{"formula": "Sc3CoIn2", "sg": "P4/mmm", "case": "neutral In-on-Co antisite, 24-atom cell, from the pure elements", "xc": "HSE06", "remark": "doubtful: it includes the strain energy of another functional's geometry", "energy of formation [eV]": 1.06}
{"formula": "(112̄0) hexagonal LaNbSi₃ surface", "sg": "P6₃/mmc", "case": "12.4 Å thick film", "xc": "HSE06", "remark": "doubtful: it includes the strain energy of another functional's geometry", "surface energy γ [J/m²]": 1.74}
{"formula": "(0 1 0) monoclinic potassium cyanide surface", "sg": "Cc", "case": "8.7 Å thick film", "xc": "HSE12", "electron affinity (EA) [eV]": 0.58}
{"formula": "rhombohedral Ba₂CaPt₇Al₂", "sg": "R3̄m", "case": "neutral Al vacancy (V(Al)), 48 atoms per supercell, pure elements as reference", "xc": "PET-OMat-S (machine-learned potential)", "energy of formation [eV]": 2.46}
{"formula": "rhombohedral double perovskite Ba₂BiTaO₆", "case": "substitutional Zr on the Ba site (Zr(Ba)), 1/6 substitution", "xc": "PBEsol", "substitutional energy [eV]": 1.50}
{"formula": "tetragonal La₂FeAlO₆", "sg": "I4/m", "case": "substitutional Zn on the Fe site (Zn(Fe)), 1/4 substitution", "xc": "TASK", "remark": "not the ground state", "total spin moment per cell [μ_B]": 14, "largest local magnetic moment (spin contribution) [μ_B]": 4.193}
{"formula": "(1 0 0) orthorhombic TiTaMo₃ surface", "sg": "Fmm2", "case": "9.5 Å thick film", "xc": "r2SCAN", "E_vac − EF [eV]": 3.77}
{"formula": "Ge₂AlTaO₆", "case": "substitutional Bi on the Ge site (Bi(Ge)) in a sheet, 1/6 substitution", "xc": "TASK", "total spin moment per cell [μ_B]": 1, "largest local magnetic moment (spin contribution) [μ_B]": 0.338}
{"formula": "KGeVCl6", "sg": "P312", "case": "(11-20) surface, 13.0 Å film", "xc": "r2SCAN", "magnetic moment [μB per atom]": 0.22}
{"formula": "(0 1 0) monoclinic Cd₄HgSeTe₄ surface", "sg": "Cm", "case": "4.5 Å thick film", "xc": "HLE16", "electron affinity (EA) [eV]": 4.30}
{"formula": "hexagonal CaPtAs", "sg": "P6̄m2", "xc": "r2SCAN", "DOS within ~0.2 eV of EF [states/eV per atom]": 0.481}
{"formula": "RhCu5", "sg": "C2/m", "case": "(010) surface, 7.3 Å film", "xc": "PBEsol", "DOS within ~0.2 eV of EF [states/eV per atom]": 0.573}
{"formula": "monoclinic In₈P₄As₃Sb", "sg": "Cm", "case": "neutral In vacancy (V(In)) (site 3 of 8), 32 atoms per supercell, pure elements as reference", "xc": "PET-OMAD-S (machine-learned potential)", "energy of formation [eV]": 3.68}
{"formula": "trigonal AlAsSiS", "sg": "P3m1", "case": "2D slab, 1 layer thick", "xc": "r2SCAN+D3(BJ)", "remark": "doubtful", "ionization potential (IP) [eV]": 5.99}
{"formula": "monoclinic SrCa₃Hf₄O₁₂", "sg": "Pm", "case": "substitutional In on the Ca site (In(Ca)) (site 2 of 3), 1/6 substitution", "xc": "HSE06", "calculated largest energy gap near the Fermi level [eV]": 2.819, "calculated energy gap between occupied and unoccupied states [eV]": 1.373, "total spin moment per cell [μ_B]": 1, "largest local magnetic moment (spin contribution) [μ_B]": 0.237}
{"formula": "cubic MnZnCr₄S₈", "sg": "F4̄3m", "xc": "PBEsol+DMFT", "largest long-lived d-shell local moment in the paramagnetic state [μ_B]": 4.694, "largest equal-time local magnetic moment of any d shell [μ_B]": 4.729}